* Ge(111), with one Cl on each top Ge atom, after adsorbing 4.8 Cl per nm², 1.25 nm² cell: r²SCAN+rVV10 (remark: a rebuilt layer, which a real surface needn't reach; from a provisional projection) mean ICOHP of the intact back bonds to Ge before the modification (surface Ge bonded to 1 Cl of the added atoms) -5.24 eV, mean ICOHP of the intact back bonds to Ge after the modification (surface Ge bonded to 1 Cl of the added atoms) -4.32 eV